First-principles data

ordered Hf0.5Zr0.5O2 (P-1), Ce at the Hf position (Ce(Hf)), alloy with an ordered atomic arrangement; DD-RSH-CAM (remark: this charge state isn't settled); d_min(Ce–O), q = +2 2.11 Å; Δr(Ce) from the lattice site, q = +2 0.15 Å